First-principles data

Crystal  System  Functional  Result
gaseous Mo(NMe2)4  name: tetrakis(dimethylamido)molybdenum  ωB97M-V//ωB97X-D3(BJ)  energy change on structural relaxation of the cation after vertical ionization -0.13 eV
gaseous TaH2F  name: fluorodihydridotantalum  ωB97M-V//ωB97X-D3(BJ)  energy change on structural relaxation of the cation after vertical ionization -0.37 eV
gaseous CH2Ph  name: benzyl radical  ωB97M-V//ωB97X-D3(BJ)  energy change on structural relaxation of the cation after vertical ionization -0.10 eV; ΔE_relax (anion, neutral geometry → anion geometry) -0.04 eV
gaseous c-C4H8  name: cyclobutane  ωB97M-V//ωB97X-D3(BJ)  energy change on structural relaxation of the cation after vertical ionization -1.13 eV
gaseous OsBr2  name: osmium dibromide  ωB97M-V//ωB97X-D3(BJ)  energy change on structural relaxation of the cation after vertical ionization -0.08 eV; ΔE_relax (anion, neutral geometry → anion geometry) -0.04 eV
gaseous NbF2Cl2  name: dichlorodifluoroniobium  ωB97M-V//ωB97X-D3(BJ)  energy change on structural relaxation of the cation after vertical ionization -0.45 eV
gaseous SnH(NH2)2  name: diamidohydridotin  ωB97M-V//ωB97X-D3(BJ)  energy change on structural relaxation of the cation after vertical ionization -1.00 eV; ΔE_relax (anion, neutral geometry → anion geometry) -0.71 eV
gaseous H2S2  name: disulfane  ωB97M-V//ωB97X-D3(BJ)  energy change on structural relaxation of the cation after vertical ionization -1.05 eV